First-principles data

We ran PET-MAD-S 1.6 (machine-learned potential) on V3Cu intermetallic in Cmmm, orthorhombic and found that its volume per atom is 12.8 A^3/atom.
We ran r2SCAN meta-GGA on Ta3Nb3Co4Cu2 in I4/mmm and found that its volume per atom is 14.2 A^3/atom.
When Rb4K2AsBi in P3m1, trigonal is calculated with SCAN+rVV10, the volume per atom is 44.5 A^3/atom.
We ran r2SCAN meta-GGA on Rh4CuNi3Al4 intermetallic in Amm2, orthorhombic and found that its volume per atom is 15.1 A^3/atom.
When HfTa2Nb2 in R-3m is calculated with WC, the volume per atom is 18.3 A^3/atom.
We ran r2SCAN meta-GGA on disilicon carbide (Si2C) in I-4m2, tetragonal and found that its volume per atom is 13.0 A^3/atom.
When NbPd7 in Fmmm is calculated with r2SCAN meta-GGA, the volume per atom is 15.1 A^3/atom.
When Sr3IrN3 in P63/m is calculated with r2SCAN meta-GGA, the volume per atom is 19.4 A^3/atom.
We ran DFT (PBEsol) on Pt2In3 intermetallic in C2/m, monoclinic and found that its volume per atom is 19.8 A^3/atom.
When TaCo in P63/mmc is calculated with EAM (force field), the volume per atom is 14.3 A^3/atom.
We ran OFR2 on CrNi2Rh in P4/mmm and found that its volume per atom is 11.6 A^3/atom.
We ran DFT (PBEsol) on the rubidium nickel indium chloride RbNiInCl6 in P312, trigonal and found that its volume per atom is 28.4 A^3/atom.